| formula | symmetry | system | functional | result |
|---|---|---|---|---|
| BaSrPtO3(100) surface | C2/m | 12.9 Å film | AM05 | ionization energy 1.60 eV |
| Pb2SnS3 | Pmmn | - | revTPSS | calculated band gap 0.75 eV |